First-principles data

Task: estimate the DFT-PBEsol result for O diffusion in bulk hcp Ti (remark: the same calculation in r2SCAN missed its lab check).
Answer: migration barrier of the interstitial O 2.20 eV